First-principles data

With r2SCAN+rVV10, we obtain for the etch step (*O)3SiF + HCl(g) → (*O)2SiClF + *OH (HCl breaking the Si-O back bond) on α-quartz SiO2(10-10) with 7.6 × 10¹⁴ vicinal silanols cm⁻² (lateral cell size: 1.31 nm²) (remark: not checked against measurements) a pre-reaction adsorption energy (negative = favorable) of -0.53 eV and a product energy relative to the separated reactants of 0.18 eV.